We ran rev-vdW-DF2 on r²SCAN+rVV10 geometries on the reaction Si-O + H2O → Si-OH + H-O of one molecule with one Si-O bond in densified glassy SiO2 (at one 1.63 Å bond picked as typical, with the attacked Si bonded to 4 O, and the leaving O to 2 Si at an angle of 131° to the bond) (remark: barely checked against measurements; the glass is a bond-switching model; other bonds change too; probably about 0.2 eV too low, to judge by coupled cluster on molecules; includes the molecule's move from another atom, where it may react more easily; the attacked bond doesn't fully break) and found that its energy barrier relative to the most stable pre-reaction complex at the bond is 1.69 eV.